First-principles data

- trigonal Al2AuAgSc2 (space group P3): r2SCAN density 6.725 g/cm³, mean distance to the nearest neighbour 2.725 Å, lattice constant a 7.362 Å, lattice constant c 7.081 Å, mean distance from Au to its 9 nearest neighbours 2.792 Å, mean distance from Ag to its 9 nearest neighbours 2.805 Å
- Cd4ZnS4Se (space group Imm2), (010) surface, 8.1 Å film: HSE03+SOC electron affinity 3.96 eV